1. non-crystalline Al$_2$O$_3$ layer over a non-crystalline In$_3$GaZn$_2$O$_8$ underlayer, Al atom (bonded to 4 O at 1.77 to 1.82 Å; 2.1 Å from the defect's centre; 2.8 Å into the amorphous Al2O3 from the interface) at an O vacancy (charge +2; 3.3 Å into the amorphous Al2O3 from the interface) in a stack: HSE06 ΔSCF (remark: atoms' shifts narrowly missed their lab check; one small model of the interface; includes a wider rearrangement of the stack; the frozen core made Al's shifts 12% off in test molecules) ΔBE(Al 2p) vs. the interior mean of defect-free amorphous Al$_2$O$_3$ 1.03 eV
2. Al$_2$O$_3$/Al$_{0.25}$Ga$_{0.75}$N(0001) interface, Al atom (bonded to 4 O at 1.75 to 1.84 Å; 2.2 Å from the defect's centre; 4.1 Å into the amorphous Al2O3 from the interface at the Ga face (0001) of Al0.25Ga0.75N) at an O vacancy (charge +2; 3.6 Å into the amorphous Al2O3 from the interface at the Ga face (0001) of Al0.25Ga0.75N) in a stack: HSE06 ΔSCF (remark: atoms' shifts narrowly missed their lab check; one small model of the interface; the glass has partly ordered; includes a wider rearrangement of the stack; the frozen core made Al's shifts 12% off in test molecules; includes this model's interface dipole) Al 2p XPS peak shift towards higher binding energy from the mean peak position inside defect-free Al$_{0.25}$Ga$_{0.75}$N 2.67 eV
3. non-crystalline Al$_2$O$_3$ layer over a non-crystalline InGaZnO$_4$ underlayer, Al atom (bonded to 5 O at 1.75 to 2.06 Å; 2.1 Å from the defect's centre; 5.1 Å into the amorphous Al2O3 from the interface) at an O vacancy (charge +2; 4.3 Å into the amorphous Al2O3 from the interface) in a stack: PBEsol ΔSCF on HSE06 geometries (remark: atoms' shifts narrowly missed their lab check; one small model of the interface; includes a wider rearrangement of the stack; the frozen core made Al's shifts 12% off in test molecules) ΔBE (Al 2p, same atom, with defect minus without) 0.96 eV, initial-state part of the defect-induced Al 2p BE shift (same atom, with vs. without the defect) 0.94 eV, final-state component of the Al 2p CLS vs. the same atom in the defect-free cell 0.02 eV
4. AlN, (Ca$_{\mathrm{Al}}$–Va$_{\mathrm{N}}$) defect complex, charge +2, atom: Al with 4 N at 1.83 to 2.12 Å and 3 Al at 2.60 to 2.61 Å, 2.7 Å from the defect: r2SCAN ΔSCF (remark: such values missed their lab check, which had only other elements) Al 2p XPS chemical shift relative to the defect-free host 1.37 eV, Al 2p initial-state CLS vs. defect-free bulk 1.39 eV, screening contribution to the Al 2p binding-energy shift with respect to the pristine crystal -0.02 eV